{"compound": "zinc blende ZnO with Cd on 50% of the cation sites", "system": "stress-free, one quasi-random Zn24Cd24O48 cell", "method": "r²SCAN+rVV10", "remark": "not checked against measurements", "cell parameter a [Å]": 4.784}
{"compound": "cerium-doped ZrO2 in the polar Pca2_1 phase, Ce on 6.25% of cation sites", "system": "(111) film at -2% biaxial strain, one quasi-random Zr30Ce2O64 cell", "method": "LDA", "remark": "not checked against measurements", "cell parameter a [Å]": 5.178, "b-axis length [Å]": 5.014, "cell parameter c [Å]": 5.036}